Relaxed structures from a DFT study of an Al vacancy near the interface of Si3N4 on the polar faces of Al0.25Ga0.75N

They can include metastable forms and reference structures, such as a clean host or a free molecule. Learned potentials proposed many of the starting structures, and made any amorphous part.

A periodic cell (Al19Ga55H21N146Si50, net moment 3 μB), relaxed in r2SCAN:
291
Lattice="11.4786 0 0 -0.4415 11.4701 0 -0.3003 -0.2072 23.7841" pbc="T T T"
H 7.293 10.335 0.016
N 10.2 1.203 0.475
N 0.044 6.635 0.53
N 9.174 4.411 0.679
N 6.993 1.989 0.774
N 3.829 2.72 0.833
N 0.747 3.523 0.838
N 6.087 5.032 0.755
N 2.122 8.909 0.833
N 10.563 9.692 0.821
N 4.302 11.088 0.775
N 1.634 0.427 0.947
N 3.1 5.809 0.939
N 8.301 7.379 0.906
N 5.244 8.048 0.894
N 7.472 10.433 1.004
Ga 8.744 2.501 1.25
Ga 10.139 7.862 1.317
Al 9.252 10.982 1.319
Ga 6.538 0.288 1.416
Ga 3.356 0.9 1.442
Al 0.402 1.686 1.361
Ga 5.69 3.196 1.388
Ga 10.951 4.877 1.404
Ga 7.834 5.58 1.434
Al 4.764 6.276 1.438
Ga 1.791 7.056 1.361
Al 0.839 10.199 1.414
Ga 2.571 4.103 1.456
Ga 6.986 8.641 1.532
Ga 3.903 9.335 1.481
N 9.23 10.961 3.237
N 0.361 1.766 3.282
N 8.795 2.522 3.262
N 5.665 3.336 3.345
N 10.971 4.851 3.32
N 10.103 7.852 3.276
N 0.865 10.094 3.329
N 6.528 0.22 3.361
N 3.486 0.965 3.392
N 2.567 4.069 3.408
N 7.824 5.561 3.357
N 4.825 6.341 3.361
N 1.738 7.126 3.357
N 6.948 8.628 3.441
N 3.901 9.329 3.405
Ga 1.677 0.465 3.934
Ga 6.998 2.026 3.925
Ga 9.2 4.301 3.944
Al 3.042 5.845 3.913
Ga 10.541 9.658 3.911
Ga 10.109 1.26 3.972
Ga 3.907 2.773 3.97
Ga 0.802 3.519 3.997
Al 6.089 5.071 3.964
Ga -0.03 6.624 3.977
Ga 8.333 7.356 3.964
Al 5.219 8.091 4.003
Al 2.145 8.865 3.978
Ga 7.456 10.449 3.961
Ga 4.35 11.149 4.016
N 3.004 5.868 5.841
N 1.69 0.484 5.942
N 10.125 1.252 5.945
N 6.984 1.973 5.899
N 3.904 2.777 5.909
N 9.251 4.323 5.895
N 6.109 5.064 5.852
N -0.023 6.583 5.93
N 8.336 7.38 5.904
N 5.194 8.149 5.886
N 2.179 8.864 5.878
N 10.531 9.665 5.859
N 7.421 10.474 5.916
N 0.777 3.541 5.974
N 4.378 11.136 5.968
Al 6.548 0.231 6.525
Ga 3.467 0.982 6.511
Ga 8.756 2.525 6.499
Ga 5.673 3.282 6.526
Ga 2.585 4.076 6.504
Al 10.977 4.833 6.505
Ga 7.875 5.58 6.49
Ga 4.779 6.342 6.509
Al 1.726 7.117 6.482
Ga 10.112 7.892 6.52
Ga 6.979 8.662 6.495
Al 3.897 9.381 6.514
Ga 0.833 10.15 6.495
Ga 9.212 10.927 6.528
Ga 0.406 1.74 6.714
N 6.54 0.236 8.439
N 3.698 1.108 8.43
N 8.707 2.553 8.441
N 10.964 4.875 8.395
N 7.827 5.586 8.43
N 1.734 7.119 8.382
N 6.943 8.646 8.446
N 3.929 9.348 8.419
N 0.777 9.942 8.43
N 5.634 3.332 8.492
N 2.634 4.06 8.469
N 4.837 6.35 8.476
N 10.094 7.944 8.468
N 9.195 10.929 8.484
N 0.355 1.8 8.768
Ga 9.194 4.345 9.024
Al 6.118 5.074 9.05
Ga -0.044 6.659 9.027
Ga 8.311 7.384 9.015
Al 5.234 8.113 9.039
Ga 9.978 1.256 9.065
Ga 6.956 2.029 9.097
Al 3.914 2.849 9.126
Ga 0.847 3.668 9.062
Ga 3.042 5.857 9.092
Ga 7.423 10.417 9.088
Ga 4.33 11.123 9.088
Ga 2.196 8.857 9.152
Ga 10.515 9.723 9.221
Al 0.445 1.705 10.795
N 9.206 4.325 10.949
N 6.139 5.03 10.942
N 8.35 7.398 10.926
N 5.215 8.12 10.929
N 10.093 1.297 11.049
N 3.915 2.787 11.022
N 2.98 5.868 11.04
N -0.006 6.661 10.952
N 7.449 10.425 11.047
N 4.246 11.076 11.03
N 7.056 1.997 11.07
N 0.85 3.54 11.079
N 2.189 8.837 11.115
N 10.58 9.773 11.227
Ga 10.979 4.874 11.516
Ga 6.495 0.179 11.594
Al 8.822 2.588 11.58
Ga 7.874 5.636 11.584
Ga 4.796 6.298 11.564
Ga 10.103 7.909 11.606
Ga 6.995 8.616 11.578
Ga 5.707 3.267 11.653
Al 1.678 7.079 11.688
Al 3.94 9.286 11.655
N 1.643 0.573 11.785
Ga 3.565 1.02 11.756
Ga 2.6 4.085 11.784
Ga 9.153 11.042 11.783
Ga 0.925 10.06 11.985
H 1.441 0.854 12.756
N 6.097 -0.051 13.408
H 4.016 1.248 13.384
N 8.962 2.941 13.388
N 10.798 5.201 13.448
N 8.083 5.774 13.501
N 5.003 6.122 13.46
N 10.001 7.819 13.501
N 6.985 8.281 13.461
N 1.405 7.13 13.559
N 4.059 8.689 13.589
N 5.594 3.183 13.712
N 2.958 4.272 13.653
N 9.013 0.006 13.827
H -0.012 4.531 13.858
Si 9.154 4.566 13.931
N 1.576 9.781 13.88
H 6.558 3.416 13.97
Si 8.403 7.418 14.014
H 4.254 9.619 13.999
Si -0.21 6.835 14.121
Si 5.496 7.621 14.059
Si 4.566 4.659 14.204
H 0.453 2.621 14.323
Si 5.506 1.307 14.373
Si 2.393 8.305 14.354
H 9.302 10.971 14.374
Si 6.94 11.187 14.496
Si 8.797 1.726 14.572
N 0.549 3.378 14.988
N 7.207 1.388 15.111
Si 2.178 3.895 15.113
Si 0.888 10.571 15.15
N 1.492 0.798 15.314
N 9.201 4.317 15.6
N 10.664 10.618 15.562
N 3.358 2.717 15.693
N 8.469 7.86 15.721
N 4.624 0.421 15.761
N 10.082 1.828 15.76
N 5.691 7.646 15.77
N 6.579 10.172 15.796
N 4.698 4.821 15.939
N -0.382 6.789 15.873
Si 10.608 3.447 16.026
N 2.801 8.027 16.04
Si -0.132 0.787 16.145
Si 3.001 1.156 16.126
H 9.041 5.108 16.209
N 1.944 5.241 16.242
Si 7.036 8.588 16.304
Si 4.529 3.324 16.826
Si 9.807 7.582 16.758
Si 4.375 7.913 16.77
N 1.297 10.047 16.791
Si 5.255 10.855 16.78
H 6.397 2.033 16.899
Si 0.498 5.743 17.008
Si 3.44 5.381 17.053
Si -0.364 10.193 17.188
N 4.246 9.559 17.404
N 11.074 4.196 17.464
Si 2.514 9.157 17.476
N 5.681 2.341 17.565
H 6.813 6.041 17.689
N 2.556 1.345 17.767
N 10.307 8.904 17.814
N -0.159 0.315 17.868
N 9.4 6.425 17.945
N 6.846 0.113 18.032
N 3.484 3.986 18.041
N 4.058 6.68 17.961
N 7.086 8.76 18.016
H 2.04 0.596 18.202
N 0.608 6.734 18.445
H 8.719 2.135 18.538
Si 7.926 5.985 18.65
Si 7.365 10.354 18.74
Si 2.658 2.719 18.782
Si 10.055 3.878 18.907
Si 5.904 1.269 19.004
N 9.633 2.199 18.98
N 8.35 4.42 19.193
Si 10.568 6.503 19.23
N 2.104 8.836 19.202
Si 10.35 0.681 19.29
N 8.972 10.664 19.367
Si 10.103 9.287 19.515
Si 6.499 8.117 19.58
Si 4.274 6.265 19.683
N 4.97 -0.075 19.808
N 1.293 3.016 19.82
Si 1.605 7.254 19.801
N 10.927 4.965 19.93
N 3.81 2.287 19.959
N 5.422 4.892 20.012
N 2.564 5.845 20.132
N 7.496 6.852 20.104
N 4.89 7.914 20.131
N 6.394 2.469 20.222
N 9.898 7.758 20.179
N 6.633 9.748 20.178
Si 7.106 4.036 20.293
N 2.135 0.31 20.36
Si 1.713 10.054 20.446
Si 1.122 4.641 20.471
N -0.034 9.882 20.464
Si 3.768 0.733 20.649
Si 4.887 3.359 20.602
Si 4.777 9.731 20.662
Si 1.121 1.589 20.909
N 10.982 0.929 20.998
H -0.391 10.7 20.975
Si 8.691 7.362 21.328
N 0.706 7.358 21.413
H 0.167 8.223 21.375
N 3.133 9.873 21.537
Si 7.256 10.089 21.776
N 8.365 0.277 22.018
N 7.344 4.315 22.029
N 0.771 4.821 22.182
N 9.544 6.021 22.214
N 8.203 8.741 22.173
N 4.066 0.942 22.326
N 4.5 3.643 22.258
N 5.525 10.146 22.264
H 7.562 0.823 22.357
Si 9.806 1.25 22.384
N 1.662 2.291 22.393
N 10.103 3.031 22.377
H 5.465 6.136 22.376
Si -0.164 6.236 22.502
Si 8.954 4.398 22.689
Si 5.759 4.748 22.787
Si 4.046 10.83 22.812
Si 3.416 2.412 22.897
Si 0.363 3.344 22.899
H 1.892 8.688 23.595
H 10.216 9.472 23.58
H 7.94 7.335 23.68
H 4.975 7.9 23.658

A periodic cell (Al19Ga55H21N146Si50, charge -1, net moment 2 μB), relaxed in r2SCAN:
291
Lattice="11.4786 0 0 -0.4415 11.4701 0 -0.3003 -0.2072 23.7841" pbc="T T T"
H 7.283 10.359 0.017
N 10.207 1.201 0.476
N 0.05 6.637 0.526
N 9.178 4.411 0.675
N 6.992 1.989 0.785
N 3.831 2.717 0.835
N 0.752 3.521 0.841
N 6.091 5.03 0.757
N 2.127 8.911 0.844
N 10.57 9.694 0.826
N 4.304 11.088 0.777
N 1.64 0.427 0.942
N 3.103 5.803 0.944
N 8.306 7.38 0.901
N 5.243 8.05 0.895
N 7.473 10.438 1.005
Ga 8.747 2.5 1.253
Ga 10.146 7.863 1.317
Al 9.256 10.984 1.32
Ga 6.534 0.289 1.431
Al 0.408 1.683 1.369
Ga 5.686 3.194 1.401
Ga 10.956 4.877 1.405
Ga 7.84 5.581 1.432
Al 4.766 6.275 1.437
Ga 1.795 7.056 1.362
Al 0.845 10.205 1.427
Ga 3.358 0.9 1.455
Ga 2.577 4.097 1.47
Ga 6.99 8.642 1.524
Ga 3.907 9.341 1.496
N 9.235 10.962 3.235
N 0.371 1.761 3.291
N 8.801 2.524 3.262
N 10.977 4.852 3.32
N 10.11 7.853 3.276
N 0.873 10.102 3.34
N 6.522 0.218 3.375
N 3.487 0.964 3.403
N 5.658 3.333 3.358
N 2.577 4.062 3.423
N 7.828 5.562 3.353
N 4.83 6.343 3.356
N 1.744 7.127 3.355
N 6.955 8.626 3.431
N 3.908 9.337 3.419
Ga 7.004 2.028 3.924
Ga 9.206 4.303 3.946
Al 3.049 5.845 3.913
Ga 10.548 9.661 3.915
Ga 1.69 0.47 3.979
Ga 10.115 1.261 3.976
Ga 3.907 2.756 4.016
Ga 0.805 3.517 4.004
Al 6.093 5.072 3.962
Ga -0.024 6.624 3.979
Ga 8.34 7.357 3.963
Al 5.228 8.091 3.999
Al 2.149 8.867 3.982
Ga 7.462 10.447 3.956
Ga 4.342 11.163 4.06
N 6.117 5.068 5.844
N 3.012 5.872 5.835
N 10.127 1.254 5.945
N 6.995 1.978 5.886
N 9.257 4.328 5.894
N -0.015 6.586 5.93
N 8.346 7.382 5.9
N 5.209 8.145 5.876
N 2.183 8.863 5.876
N 10.542 9.666 5.861
N 7.436 10.469 5.903
N 1.703 0.489 5.984
N 3.901 2.749 5.964
N 0.776 3.542 5.975
N 4.372 11.15 6.019
Al 6.574 0.234 6.511
Ga 8.761 2.53 6.498
Ga 5.687 3.284 6.519
Ga 2.584 4.081 6.498
Al 10.982 4.837 6.508
Ga 7.882 5.584 6.491
Ga 4.789 6.341 6.508
Al 1.734 7.117 6.484
Ga 10.121 7.895 6.523
Ga 6.989 8.662 6.495
Al 3.907 9.37 6.503
Ga 0.842 10.151 6.508
Ga 9.222 10.927 6.528
Ga 3.451 0.978 6.709
Ga 0.403 1.74 6.735
N 6.623 0.235 8.404
N 8.698 2.567 8.435
N 2.635 4.071 8.449
N 10.971 4.887 8.396
N 7.843 5.599 8.428
N 1.745 7.119 8.381
N 6.958 8.646 8.443
N 3.951 9.315 8.389
N 0.794 9.933 8.439
N 5.674 3.36 8.466
N 4.848 6.345 8.47
N 10.108 7.954 8.471
N 9.22 10.929 8.48
N 3.616 1.06 8.676
N 0.307 1.828 8.761
Al 3.955 2.864 9.045
Ga 9.201 4.35 9.023
Ga -0.032 6.666 9.028
Ga 8.325 7.389 9.018
Al 5.251 8.101 9.035
Ga 4.43 11.097 8.972
Ga 9.954 1.266 9.056
Ga 6.953 2.032 9.093
Ga 0.855 3.672 9.057
Al 6.137 5.079 9.051
Ga 3.052 5.853 9.092
Ga 2.222 8.857 9.145
Ga 7.455 10.414 9.089
Ga 10.533 9.732 9.228
Ga 3.416 0.944 10.824
Al 0.4 1.714 10.767
N 9.206 4.326 10.948
N 6.14 5.027 10.938
N 8.356 7.4 10.928
N 5.224 8.109 10.923
N 4.295 11.024 10.929
N 10.066 1.296 11.044
N 3.918 2.816 10.955
N 2.981 5.859 11.037
N -0.001 6.664 10.953
N 7.447 10.426 11.044
N 7.041 1.993 11.065
N 0.846 3.536 11.076
N 2.199 8.833 11.107
N 10.578 9.778 11.233
Ga 10.981 4.873 11.514
Ga 6.463 0.178 11.592
N 1.668 0.549 11.598
Al 8.801 2.59 11.579
Ga 7.868 5.635 11.582
Ga 4.8 6.292 11.563
Ga 10.107 7.912 11.608
Ga 6.997 8.62 11.577
Al 3.954 9.293 11.633
Ga 5.68 3.25 11.665
Al 1.688 7.075 11.684
Ga 2.613 4.056 11.774
Ga 9.136 11.046 11.789
Ga 0.933 10.065 11.964
H 1.806 0.913 12.55
N 8.963 2.945 13.384
N 10.804 5.204 13.445
N 5.628 11.35 13.395
N 8.088 5.778 13.498
N 4.986 6.148 13.459
N 10.004 7.822 13.502
N 6.989 8.284 13.46
H 4.069 1.336 13.55
N 2.963 4.268 13.647
N 1.408 7.141 13.556
N 4.059 8.707 13.579
N 5.613 3.253 13.678
N 8.998 0.003 13.816
H 6.575 3.473 13.943
H -0.006 4.533 13.856
Si 9.157 4.567 13.925
N 1.571 9.797 13.863
Si 8.403 7.42 14.011
H 4.26 9.647 13.964
Si -0.205 6.838 14.117
Si 5.492 7.637 14.053
Si 4.581 4.664 14.187
Si 5.37 1.246 14.308
H 0.458 2.615 14.319
Si 2.399 8.322 14.34
H 9.282 10.97 14.368
Si 6.91 11.194 14.486
Si 8.766 1.726 14.564
N 0.553 3.374 14.984
N 7.169 1.384 15.072
Si 2.188 3.885 15.106
Si 0.888 10.582 15.139
N 1.488 0.803 15.325
N 9.206 4.322 15.595
N 10.663 10.616 15.556
N 3.355 2.711 15.711
N 8.47 7.861 15.72
N 4.609 0.384 15.803
N 10.069 1.826 15.752
N 5.692 7.649 15.767
N 6.579 10.177 15.801
N 4.699 4.82 15.932
N -0.379 6.788 15.871
Si 10.607 3.442 16.016
N 2.806 8.037 16.03
Si -0.141 0.787 16.135
Si 3.003 1.146 16.139
H 9.054 5.116 16.202
N 1.947 5.235 16.239
Si 7.037 8.593 16.299
Si 4.536 3.321 16.818
Si 9.81 7.582 16.753
Si 4.376 7.91 16.767
N 1.299 10.046 16.783
Si 5.249 10.844 16.789
H 6.375 2.005 16.866
Si 3.445 5.373 17.046
Si 0.501 5.738 17.002
Si -0.361 10.193 17.178
N 4.255 9.541 17.427
N 11.072 4.192 17.458
Si 2.518 9.159 17.469
N 5.691 2.335 17.557
H 6.813 6.04 17.688
N 2.548 1.345 17.778
N 10.313 8.903 17.81
N -0.165 0.312 17.862
N 9.402 6.425 17.941
N 6.856 0.108 18.038
N 3.497 3.987 18.046
N 4.055 6.676 17.956
N 7.092 8.756 18.016
H 2.021 0.603 18.212
N 0.611 6.729 18.441
H 8.737 2.128 18.498
Si 7.928 5.985 18.645
Si 7.371 10.35 18.741
Si 2.661 2.723 18.781
Si 10.057 3.875 18.901
Si 5.917 1.269 18.995
N 9.631 2.196 18.978
N 8.352 4.419 19.189
Si 10.57 6.5 19.225
N 2.101 8.835 19.199
Si 10.352 0.679 19.285
N 8.977 10.659 19.371
Si 10.109 9.285 19.511
Si 6.5 8.115 19.576
Si 4.274 6.263 19.676
N 4.974 -0.07 19.808
N 1.291 3.018 19.818
Si 1.607 7.252 19.796
N 10.927 4.963 19.926
N 3.801 2.293 19.971
N 5.424 4.893 20.015
N 2.565 5.844 20.131
N 7.499 6.85 20.101
N 4.893 7.91 20.13
N 6.393 2.47 20.218
N 9.902 7.756 20.175
N 6.636 9.743 20.178
Si 7.107 4.036 20.289
N 2.139 0.308 20.365
Si 1.716 10.053 20.445
Si 1.122 4.64 20.469
N -0.031 9.88 20.465
Si 3.772 0.736 20.648
Si 4.888 3.36 20.603
Si 4.781 9.732 20.659
Si 1.125 1.59 20.906
N 10.986 0.93 20.992
H -0.388 10.701 20.973
Si 8.695 7.36 21.324
N 0.709 7.356 21.409
H 0.17 8.221 21.372
N 3.137 9.87 21.535
Si 7.26 10.085 21.776
N 8.37 0.273 22.021
N 7.349 4.311 22.028
N 0.772 4.819 22.181
N 9.548 6.018 22.211
N 8.207 8.736 22.172
N 4.07 0.939 22.327
N 4.505 3.64 22.261
N 5.529 10.144 22.264
H 7.569 0.819 22.361
Si 9.815 1.245 22.386
N 1.666 2.291 22.392
N 10.109 3.028 22.378
H 5.472 6.131 22.38
Si -0.16 6.236 22.5
Si 8.959 4.396 22.687
Si 5.764 4.743 22.79
Si 4.049 10.828 22.814
Si 3.419 2.409 22.899
Si 0.368 3.341 22.901
H 1.898 8.699 23.605
H 10.235 9.478 23.584
H 7.949 7.335 23.675
H 4.967 7.908 23.659

A periodic cell (Al19Ga55H21N146Si50, charge -1, net moment 2 μB), relaxed in r2SCAN:
291
Lattice="11.4786 0 0 -0.4415 11.4701 0 -0.3003 -0.2072 23.7841" pbc="T T T"
H 7.293 10.339 0.018
N 10.202 1.201 0.477
N 0.048 6.637 0.527
N 9.175 4.412 0.678
N 6.992 1.989 0.77
N 3.829 2.72 0.831
N 0.749 3.523 0.837
N 6.088 5.032 0.755
N 2.123 8.911 0.837
N 10.564 9.694 0.826
N 4.303 11.088 0.773
N 1.635 0.427 0.934
N 3.103 5.808 0.933
N 8.303 7.381 0.907
N 5.245 8.048 0.897
N 7.473 10.434 1.006
Ga 8.741 2.5 1.26
Ga 10.143 7.864 1.323
Al 9.253 10.983 1.328
Ga 6.538 0.29 1.425
Ga 3.354 0.9 1.449
Al 0.405 1.684 1.367
Ga 5.69 3.194 1.398
Ga 10.953 4.876 1.409
Ga 7.836 5.582 1.439
Al 4.763 6.276 1.443
Ga 1.795 7.057 1.366
Al 0.842 10.204 1.422
Ga 2.574 4.104 1.463
Ga 6.987 8.642 1.537
Ga 3.904 9.338 1.49
N 9.231 10.963 3.241
N 0.363 1.766 3.282
N 8.793 2.523 3.268
N 5.663 3.335 3.348
N 10.972 4.852 3.323
N 10.105 7.854 3.28
N 0.869 10.098 3.332
N 6.525 0.221 3.365
N 3.486 0.966 3.389
N 2.569 4.069 3.41
N 7.823 5.563 3.359
N 4.826 6.342 3.363
N 1.741 7.127 3.358
N 6.949 8.629 3.443
N 3.903 9.332 3.408
Ga 6.994 2.026 3.939
Al 3.043 5.844 3.922
Ga 10.547 9.663 3.921
Ga 1.683 0.47 3.962
Ga 10.112 1.263 3.981
Ga 3.905 2.766 3.991
Ga 0.804 3.517 4.006
Ga 9.2 4.302 3.951
Al 6.088 5.07 3.971
Ga -0.027 6.625 3.983
Ga 8.335 7.359 3.971
Al 5.219 8.093 4.01
Al 2.147 8.869 3.986
Ga 7.455 10.453 3.97
Ga 4.344 11.157 4.04
N 3.006 5.87 5.844
N 1.694 0.489 5.944
N 10.124 1.256 5.949
N 6.98 1.974 5.904
N 3.899 2.772 5.917
N 9.251 4.326 5.899
N 6.11 5.063 5.856
N -0.019 6.587 5.933
N 8.34 7.381 5.908
N 5.198 8.148 5.889
N 2.183 8.866 5.881
N 10.537 9.669 5.865
N 7.424 10.476 5.919
N 0.776 3.543 5.978
N 4.377 11.137 5.977
Al 6.543 0.229 6.542
Ga 8.751 2.526 6.503
Ga 5.662 3.278 6.543
Ga 2.589 4.072 6.511
Al 10.979 4.836 6.51
Ga 7.874 5.582 6.496
Ga 4.782 6.343 6.516
Al 1.731 7.12 6.489
Ga 10.118 7.898 6.526
Ga 6.981 8.665 6.501
Al 3.903 9.388 6.524
Ga 0.844 10.163 6.511
Ga 9.215 10.931 6.533
Ga 3.466 0.984 6.63
Ga 0.414 1.734 6.731
N 6.561 0.225 8.445
N 8.688 2.562 8.442
N 10.962 4.886 8.397
N 7.83 5.592 8.434
N 1.744 7.115 8.386
N 6.952 8.645 8.449
N 3.941 9.349 8.422
N 0.792 9.95 8.436
N 3.573 1.065 8.505
N 5.63 3.343 8.5
N 2.638 4.053 8.47
N 4.843 6.353 8.479
N 10.101 7.951 8.473
N 9.204 10.932 8.487
N 0.306 1.826 8.759
Ga 0.849 3.67 9.05
Ga 9.193 4.346 9.021
Al 6.117 5.069 9.05
Ga -0.036 6.666 9.024
Ga 8.317 7.387 9.015
Al 5.237 8.121 9.037
Ga 9.957 1.268 9.06
Ga 6.936 2.024 9.088
Al 3.898 2.762 9.092
Ga 3.05 5.843 9.087
Ga 2.208 8.867 9.14
Ga 7.426 10.422 9.083
Ga 4.287 11.179 9.055
Ga 10.534 9.736 9.214
Al 0.452 1.699 10.754
N 9.211 4.324 10.95
N 6.146 5.034 10.944
N 8.358 7.399 10.928
N 5.224 8.117 10.93
N 10.097 1.296 11.047
N 3.925 2.791 11.018
N 2.986 5.866 11.039
N 0 6.661 10.953
N 7.459 10.421 11.048
N 4.262 11.068 11.024
N 7.059 1.994 11.071
N 0.856 3.535 11.074
N 2.195 8.836 11.112
N 10.587 9.774 11.227
Ga 10.988 4.869 11.506
Ga 6.496 0.173 11.582
Al 8.823 2.585 11.575
Ga 5.707 3.266 11.639
Ga 7.879 5.636 11.578
Ga 4.801 6.297 11.558
Ga 10.111 7.911 11.601
Ga 7.001 8.616 11.574
Al 3.948 9.291 11.638
Ga 3.565 1.012 11.682
Al 1.687 7.079 11.68
N 1.648 0.573 11.767
Ga 2.611 4.076 11.768
Ga 9.158 11.044 11.77
Ga 0.935 10.065 11.968
H 1.452 0.865 12.736
N 6.102 -0.066 13.402
H 4.046 1.25 13.374
N 8.968 2.942 13.385
N 10.804 5.202 13.443
N 8.089 5.775 13.499
N 5.005 6.124 13.458
N 10.007 7.821 13.499
N 6.99 8.281 13.461
N 2.96 4.272 13.647
N 1.411 7.131 13.556
N 4.064 8.69 13.585
N 5.597 3.189 13.705
N 9.015 0.007 13.825
H -0.004 4.533 13.851
Si 9.16 4.566 13.924
N 1.58 9.783 13.875
H 6.56 3.417 13.967
Si 8.407 7.418 14.009
H 4.262 9.623 13.985
Si -0.205 6.836 14.114
Si 5.499 7.622 14.052
Si 4.57 4.657 14.194
Si 5.483 1.297 14.341
H 0.453 2.625 14.314
Si 2.399 8.309 14.346
H 9.303 10.972 14.369
Si 6.94 11.191 14.491
Si 8.794 1.726 14.566
N 0.553 3.376 14.985
N 7.201 1.39 15.1
Si 2.182 3.895 15.105
Si 0.892 10.571 15.144
N 1.492 0.797 15.312
N 9.207 4.319 15.595
N 10.667 10.616 15.559
N 3.358 2.715 15.69
N 8.473 7.86 15.719
N 4.621 0.415 15.757
N 10.082 1.828 15.757
N 5.694 7.647 15.766
N 6.583 10.175 15.794
N 4.701 4.82 15.933
N -0.378 6.789 15.87
Si 10.611 3.446 16.02
N 2.805 8.028 16.036
Si -0.132 0.786 16.138
Si 3.003 1.153 16.122
H 9.051 5.113 16.201
N 1.948 5.239 16.238
Si 7.039 8.589 16.298
Si 4.532 3.323 16.816
Si 9.812 7.582 16.753
Si 4.379 7.914 16.765
N 1.301 10.048 16.787
Si 5.256 10.855 16.773
H 6.393 2.025 16.885
Si 3.445 5.379 17.047
Si 0.502 5.743 17.003
Si -0.36 10.194 17.183
N 4.251 9.558 17.402
N 11.077 4.196 17.459
Si 2.518 9.157 17.47
N 5.684 2.339 17.557
H 6.818 6.041 17.685
N 2.558 1.345 17.764
N 10.312 8.904 17.811
N -0.157 0.316 17.863
N 9.404 6.426 17.942
N 6.848 0.113 18.03
N 3.49 3.985 18.037
N 4.061 6.679 17.956
N 7.089 8.76 18.012
H 2.043 0.596 18.2
N 0.612 6.733 18.441
H 8.725 2.135 18.524
Si 7.93 5.986 18.646
Si 7.367 10.355 18.737
Si 2.664 2.719 18.777
Si 10.059 3.878 18.901
Si 5.904 1.271 18.999
N 9.635 2.2 18.973
N 8.353 4.421 19.189
Si 10.573 6.502 19.228
N 2.107 8.836 19.198
Si 10.354 0.682 19.285
N 8.975 10.665 19.363
Si 10.106 9.287 19.511
Si 6.503 8.119 19.576
Si 4.278 6.265 19.677
N 4.973 -0.076 19.805
N 1.301 3.018 19.817
Si 1.609 7.253 19.797
N 3.82 2.284 19.95
N 10.931 4.964 19.925
N 5.425 4.892 20.007
N 2.568 5.845 20.128
N 7.499 6.853 20.099
N 4.894 7.914 20.126
N 6.399 2.47 20.217
N 9.901 7.759 20.175
N 6.637 9.748 20.175
Si 7.11 4.036 20.291
N 2.139 0.311 20.356
Si 1.717 10.054 20.442
Si 1.126 4.641 20.47
N -0.03 9.882 20.46
Si 3.772 0.732 20.647
Si 4.891 3.359 20.6
Si 4.78 9.732 20.66
Si 1.124 1.589 20.905
N 10.987 0.931 20.989
H -0.387 10.703 20.969
Si 8.695 7.361 21.326
N 0.71 7.356 21.406
H 0.171 8.221 21.37
N 3.136 9.873 21.533
Si 7.259 10.09 21.775
N 8.369 0.276 22.018
N 7.347 4.314 22.027
N 0.772 4.82 22.179
N 9.548 6.019 22.21
N 8.205 8.739 22.168
N 4.07 0.942 22.322
N 4.502 3.641 22.253
N 5.527 10.146 22.26
H 7.569 0.82 22.366
Si 9.814 1.245 22.392
N 1.666 2.292 22.388
N 10.107 3.029 22.375
H 5.468 6.131 22.374
Si -0.16 6.236 22.503
Si 8.956 4.396 22.691
Si 5.761 4.745 22.791
Si 4.048 10.83 22.814
Si 3.418 2.411 22.898
Si 0.366 3.342 22.9
H 1.893 8.692 23.599
H 10.223 9.477 23.585
H 7.942 7.336 23.681
H 4.975 7.901 23.66
